First-principles data

Formula & System & Functional & Remark & Result \\
\hline
amorphous SiO2 with 4.1 OH per nm² & reaction O-H* + Hf(MeCp)2Me(OMe) → O-Hf(MeCp)2Me* + MeOH (Hf(MeCp)2Me(OMe) = methoxo(methyl)bis(methylcyclopentadienyl)hafnium) at a full inhibitor layer of acetic acid (bound by AcOH + OH* → C2H3O2* + H2O; 3.4 per nm²), less one molecule per cell,, 1.45 nm² cell, gas at 10 Pa & transition-state theory on r2SCAN+rVV10 & not checked against measurements; one patch of a glass that a learned potential made; the slab has a lower form; with estimated vibrations & log10 A (s⁻¹), reaction from the adsorbed state, 250 °C 10.9; log10(k/s⁻¹) from the adsorbed state at 250 °C 1.9 \\
one H atom captured by and sitting in an O vacancy of amorphous InGaZnO$_{4}$ & total charge +1, r(H–Zn) = 1.80 Å, r(H–In) = 1.92 Å, r(H···O) = 2.60 Å to the nearest O & DFT (r2SCAN) & a learned potential made the glass; this method's wavenumbers just missed their lab check & highest harmonic wavenumber of H 1320 1/cm; net atomic charge of H from Bader analysis -0.47 e \\